Calculated properties

Within PBEsol on HSE06 geometries, Mn on Ga's site in wurtzite GaN in P63mc (charge 0, spin 2, about C3v symmetry, nucleus: Ga with 4 N at 1.95 to 1.96 Å, 3.17 Å from the atom with the most spin, mean of 3 alike) is found to have a quadrupole coupling eQVzz/h of ⁶⁹Ga of 4.09 MHz and a net spin on the atom (in its Voronoi cell) of 0.005 electrons.